At the HSE03 level, the (001) facet of NaMoF6 (sodium molybdenum fluoride) (Fm-3m, No. 225) (8.4-Å-thick slab) (remark: doubtful: this k-mesh is coarse for a metal) shows an electron affinity of 5.24 eV.
According to EAM (force field), PtAu (P4/mmm) has a shear modulus (Hill average) of 40.91 GPa, a Young's modulus (Hill average) of 114.8 GPa, a Poisson's ratio (Hill average) of 0.403, a longitudinal speed of sound in a polycrystal of 3.634 km/s, a transverse speed of sound in a polycrystal of 1.464 km/s and an elastic Debye temperature of 191.8 K.
According to PBEsol+DMFT, Br4ClITi2 (Pm, No. 6) has a theoretical band gap of 0.00 eV.
According to rev-vdW-DF2, an As_{Ge} center in Cu5Ge (copper germanide) (R32, No. 155) (site fraction 1/4) has a density of states within about 0.4 eV of the Fermi level of 0.297 states/eV per atom.
At the r²SCAN level, VFe5S8 (vanadium iron sulfide) (Pm, No. 6) shows a formation energy of -0.39 eV/atom.
According to PBEsol, Ag substituting for Pt (10-fold site) in Pt8Al2Si (P-1) (1 in 24) has a density of states within about 0.4 eV of the Fermi level of 0.414 states/eV per atom.
According to r²SCAN, a Ta_{Mo} center in V2WMoTe8 (vanadium tungsten molybdenum telluride) (P3m1, No. 156) (site fraction 1/4) (remark: doubtful: the moment doesn't fit the electron count, so bands are partly filled on this k-mesh) has a theoretical gap between filled and empty levels of 0.000 eV.
At the optB88-vdW level, the Rh-Ag-Cu-Ta compound RhAgCu5Ta (P4/mmm, No. 123) (remark: doubtful: the cells may differ in a second way, such as a distortion that only some of them made, so their differences needn't come from the stated change) shows a density of states within about 0.4 eV of the Fermi level of 0.680 states/eV per atom.
At the HSE06 level, the (11-20) facet of AlAs3Ga3Sb (R3m, No. 160) (6.1-Å-thick slab) shows a theoretical smallest direct gap of 0.911 eV.
At the HSE06 level, Y3Pd3Ag2 (P63/mcm) shows a theoretical band gap of 0.00 eV.
According to r²SCAN, the (001) surface of Ir2Co5 (C2/m) (5.6 Å film) has a theoretical band gap of 0.00 eV.
According to HISS, a sheet of Sn2ZnO3 (Pmmn) (1 layer) has an electron affinity of 2.27 eV.
At the PBEsol+DMFT level, the (100) facet of Fe-Pt-Ni compound FePtNi2 (I4/mmm, No. 139) (3.6-Å-thick slab) shows a largest lasting moment of a d shell in the paramagnet of 2.884 μB and a largest instantaneous moment of a d shell of 2.992 μB.
At the PET-OMat-S (machine-learned potential) level, TiIrP (titanium iridium phosphide) (P-62m, No. 189) shows a lowest optical phonon at the zone centre (negative if imaginary) of 57.50 cm⁻¹.
At the r²SCAN level, the (100) facet of AsNpTe (P4/nmm, No. 129) (8.1-Å-thick slab) (remark: doubtful: the cell isn't fully relaxed) shows a density of states within about 0.2 eV of the Fermi level of 0.352 states/eV per atom, a spin polarisation near the Fermi level of 81.14 % and a largest spin moment on one atom of 3.702 μB.
According to LDA, the (100) surface of TaNb2Mo5 (I4/mmm) (6.7 Å film) has a work function of 4.48 eV.